Simulation summary

* Ca2MoO4 (space group No. 61): r²SCAN+U+rVV10 largest atomic moment 1.05 μB, magnetisation 0.00 T, lead of parallel spins over the best other order -46 meV per magnetic atom